Calculated properties

Crystal & Space group & System & Functional & DOS within ~0.4 eV of EF [states/eV per atom] \\
\hline
TaPd9Ga2 & P4/mmm & Al substituting for Ga, 1 in 8 & hybrid DFT (HSE06) & 0.247 \\